| Formula | Symmetry | System | Functional | Remark | Result |
|---|---|---|---|---|---|
| FeCl + Cl⁺ dissociation channel of isolated FeCl₂⁺ | - | - | ωB97M-V//ωB97X-D3(BJ) | not checked against measurements; a ground state's spin is unsure | fragmentation energy at 0 K 7.43 eV |
| beta-Si3N4 | P63/m | interstitial Si, charge -3, spin 1/2, about C3h symmetry, nucleus: N with 3 Si at 1.74 to 1.76 Å, 3.77 Å from the atom with the most spin, mean of 6 alike | DFT-HSE06 | - | ¹⁴N principal hyperfine coupling constant (smallest in magnitude) -0.18 MHz; principal component of A(¹⁴N) with the second-largest magnitude -0.22 MHz; principal ¹⁴N hyperfine coupling constant of largest magnitude 0.55 MHz; core-polarization contribution to the ¹⁴N isotropic hyperfine coupling constant -0.17 MHz |